First-principles data

W_6 cluster on the clean α-MoO3(010) surface, lowest-energy structure found, unreacted with the surface by rev-vdW-DF2 (remark: the same calculation in r2SCAN+rVV10 missed its lab check; may include a change of the surface itself; an atom lies within the surface; rests on an intact structure that is metastable against reacting with the surface) => energy to split into adsorbed clusters of 3 and 3 atoms -1.86 eV
Sn 6-atom cluster on dimerized Si(100)-(2×1) carrying a single H on every dimer atom, lowest-energy structure found, unreacted with the surface by rev-vdW-DF2 (remark: the same calculation in r2SCAN+rVV10 missed its lab check; rests on an intact structure that is metastable against reacting with the surface) => energy to split into adsorbed clusters of 3 and 3 atoms 3.43 eV